The reaction O-H* + InCp → O-In* + CpH (InCp = (cyclopentadienyl)indium) on non-crystalline SiO<sub>2</sub> with 4.1 surface OH groups per square nanometer (1.45 nm² supercell, gas pressure 10 Pa) was studied in transition-state theory on optB88-vdW//r²SCAN+rVV10 (remark: not checked against measurements; one patch of a glass that a learned potential made; the slab has a lower form), where its Arrhenius activation energy for desorption of the gaseous product at 250 °C equals 0.55 eV and its log10(k<sub>des</sub>/s⁻¹) of the gaseous product at 250 °C equals 10.5.
Within DFT (r2SCAN), interstitial oxygen in amorphous InGaZnO<sub>4</sub> (at a site where it rests at charge 0 as a peroxide ion, with O bonded to Ga at 1.98 Å, Zn at 2.23 Å, In at 2.25 Å, and O bonded to Ga at 1.97 Å, Zn at 2.43 Å, Fermi level at the conduction band minimum, against ½O2) (remark: a learned potential made the glass; not checked against measurements, and a related check on crystals missed; one site in one model) is found to have a formation energy in charge state 0 of 1.05 eV and a formation energy in charge state -2 of -1.26 eV.